DFT results

Formula  Symmetry  Functional  Remark  Heat of formation [eV per atom]
IrNiSi  P-62m  r²SCAN+rVV10  doubtful: it includes the strain energy of another functional's geometry  -0.53